Calculated properties

SCAN+rVV10 gives NbWMo$_2$Co$_{12}$ intermetallic (P-6m2) a N(E) within ~0.4 eV of E$_F$ of 0.599 states/eV per atom, a spin polarisation near the Fermi level of -0.95 % and a highest spin magnetic moment among all atomic sites of 0.653 μB. HSE06 predicts that Y$_4$Ir$_7$Pb$_6$ intermetallic (Im-3m) has a N(E) within ~0.4 eV of E$_F$ of 0.293 states/eV per atom. vdW-DF2 gives CoFe$_3$N$_4$ (cobalt iron nitride) (Pc) a N(E) within ~0.4 eV of E$_F$ of 0.601 states/eV per atom. MVS gives γ-trititanium pentoxide (remark: doubtful: the average over energy may be far from the value at the Fermi level itself, and can even change the other way) a N(E) within ~0.4 eV of E$_F$ of 0.702 states/eV per atom. PBEsol gives TiNbMoCu (Pmmm) (+1.5% biaxial strain in the (001) plane) a N(E) within ~0.4 eV of E$_F$ of 0.876 states/eV per atom, an energy difference ΔE with respect to the unstrained lattice of 5.083 meV atom⁻¹ and a mean in-plane stress (negative in compression) of 3.712 GPa. LDA predicts that Ti6W5Ru (Immm) has a N(E) within ~0.4 eV of E$_F$ of 1.281 states/eV per atom. PBEsol gives ordered Au$_4$AgIn$_{0.5}$Ga$_{0.5}$ (P2/m) a N(E) within ~0.4 eV of E$_F$ of 0.302 states/eV per atom and a configurational energy (C2/m ordering taken as zero) of -1.247 meV atom⁻¹. rVV10 predicts that HfZrVS$_6$ (hafnium zirconium vanadium sulfide) (Cm) (AFM stacking of FM (001) layers) has a N(E) within ~0.4 eV of E$_F$ of 0.422 states/eV per atom, a highest spin magnetic moment among all atomic sites of 1.052 μB and an energy relative to the ferromagnetically initialized configuration of 2.80 meV per V atom. PBEsol gives TaTi$_3$V$_6$W$_2$ intermetallic (R3m) a N(E) within ~0.4 eV of E$_F$ of 1.507 states/eV per atom. r2SCAN gives FeGaIn (Pmmm) (spins alternating (010) planes) a N(E) within ~0.4 eV of E$_F$ of 0.428 states/eV per atom and a highest spin magnetic moment among all atomic sites of 2.088 μB. TM predicts that Co$_2$Au$_{10}$InSn$_3$ intermetallic (Cm) (without spin polarization) has a N(E) within ~0.4 eV of E$_F$ of 0.574 states/eV per atom. PBEsol predicts that La$_2$Pt$_8$NiPd intermetallic (P6/mmm) ((10-10) in-plane biaxial strain of -1%) has a N(E) within ~0.4 eV of E$_F$ of 0.713 states/eV per atom, an energy difference ΔE with respect to the unstrained lattice of 3.626 meV atom⁻¹ and a mean in-plane stress (negative in compression) of -3.364 GPa. rev-vdW-DF2 predicts that ZrPbTe$_4$ (zirconium lead telluride) (Cmc2$_1$) (at 1.5 GPa) has a N(E) within ~0.4 eV of E$_F$ of 0.232 states/eV per atom. LDA predicts that TiIrGe (titanium iridium germanide) (Pnma) has a N(E) within ~0.4 eV of E$_F$ of 0.672 states/eV per atom. LDA predicts that WF$_5$ (tungsten pentafluoride) (C2/m) has a N(E) within ~0.4 eV of E$_F$ of 0.876 states/eV per atom. PBEsol+SOC gives VW$_3$Se$_5$Te$_3$ (P3m1) a N(E) within ~0.4 eV of E$_F$ of 0.540 states/eV per atom, a highest spin magnetic moment among all atomic sites of 0.841 μB and a largest magnitude of the atomic orbital moment μ$_L$ of 0.008 μB. HSEsol predicts that Fe$_3$Co$_6$Ni$_2$Pd$_4$ intermetallic (P1) (remark: doubtful: the cells may be in different spin or electronic states, so their differences needn't come from the stated change) has a N(E) within ~0.4 eV of E$_F$ of 0.315 states/eV per atom and a spin polarisation near the Fermi level of -32.54 %. HISS+SOC predicts that ScNi$_3$Ga$_2$ intermetallic (P6$_3$/mmc) (under uniaxial strain of -2% in the [0001] direction) has a N(E) within ~0.4 eV of E$_F$ of 0.306 states/eV per atom. r2SCAN predicts that Zr$_7$C$_3$N$_4$ (R-3m) (under uniaxial strain of -1% in the [11-20] direction) has a N(E) within ~0.4 eV of E$_F$ of 0.257 states/eV per atom, an energy difference ΔE with respect to the unstrained lattice of 1.768 meV atom⁻¹ and a σ (uniaxial, tension positive) of -4.346 GPa. SOGGA predicts that NbPd$_3$Ge$_2$ (niobium palladium germanide) (P6$_3$/mmc) has a N(E) within ~0.4 eV of E$_F$ of 0.687 states/eV per atom. PBEsol predicts that La$_3$FeAl$_2$O$_9$ (lanthanum iron aluminum oxide) (Cmmm) (under uniaxial strain of +1.6% in the [010] direction) has a N(E) within ~0.4 eV of E$_F$ of 0.206 states/eV per atom, a spin polarisation near the Fermi level of -76.62 % and a highest spin magnetic moment among all atomic sites of 1.051 μB. optB88-vdW predicts that NiCu$_4$ intermetallic (P4$_2$/m) (at 12 GPa) has a N(E) within ~0.4 eV of E$_F$ of 0.457 states/eV per atom. HSE06 predicts that PdPt$_3$Se$_8$ (palladium platinum selenide) (R-3) (+2.4% biaxial strain in (0001), no Poisson relaxation) (remark: doubtful: the cells may differ in a second way, such as a distortion that only some of them made, so their differences needn't come from the stated change) has a N(E) within ~0.4 eV of E$_F$ of 0.437 states/eV per atom, an energy difference ΔE with respect to the unstrained lattice of 10.34 meV atom⁻¹ and a mean in-plane stress (negative in compression) of 3.226 GPa. r2SCAN gives CaCdCu$_4$O$_6$ (calcium cadmium copper oxide) (Pmm2) (keeping the SrCaCu$_4$O$_6$ lattice) a N(E) within ~0.4 eV of E$_F$ of 0.312 states/eV per atom. PBEsol gives Co$_7$SnAl$_4$ intermetallic (P-3m1) a N(E) within ~0.4 eV of E$_F$ of 0.891 states/eV per atom, a spin polarisation near the Fermi level of -49.09 %, a G$_{VRH}$ of 69.36 GPa, a Young's modulus E in the Hill approximation of 183.6 GPa, a C$_{11}$ of 322.8 GPa and a C$_{12}$ of 121.3 GPa. MVS predicts that InGaAlSb3 (P1) (Cm order) (remark: doubtful: the cells may differ in a second way, such as a distortion that only some of them made, so their differences needn't come from the stated change) has a N(E) within ~0.4 eV of E$_F$ of 0.390 states/eV per atom. revTPSS predicts that In$_4$Al$_2$N$_3$As$_3$ (P3m1) has a N(E) within ~0.4 eV of E$_F$ of 0.117 states/eV per atom. r2SCAN predicts that Sc$_5$Sn$_3$ intermetallic (P6$_3$/mcm) has a N(E) within ~0.4 eV of E$_F$ of 0.667 states/eV per atom. r2SCAN gives BaRhSi (barium rhodium silicide) (P2$_1$3) ((110) in-plane biaxial strain of -1%) a N(E) within ~0.4 eV of E$_F$ of 0.656 states/eV per atom, an energy difference ΔE with respect to the unstrained lattice of 1.312 meV atom⁻¹ and a mean in-plane stress (negative in compression) of -0.824 GPa. r2SCAN predicts that CrPt intermetallic (P4/mmm) (under uniaxial strain of -2% in the [001] direction) has a N(E) within ~0.4 eV of E$_F$ of 1.152 states/eV per atom, a highest spin magnetic moment among all atomic sites of 3.118 μB, an energy difference ΔE with respect to the unstrained lattice of 4.090 meV atom⁻¹ and a σ (uniaxial, tension positive) of -4.198 GPa. Experimentally, unstrained CrPt (CuAu (L1_0) type, P4/mmm) has an ordered moment of 2.24 μB (for Cr, 298 K, neutron diffraction). TPSS predicts that CoNiAs (cobalt nickel arsenide) (Pnma) has a N(E) within ~0.4 eV of E$_F$ of 0.630 states/eV per atom. PBEsol gives Co3Al2Se6 (R3) a N(E) within ~0.4 eV of E$_F$ of 0.709 states/eV per atom, a spin polarisation near the Fermi level of -17.06 % and a highest spin magnetic moment among all atomic sites of 1.258 μB.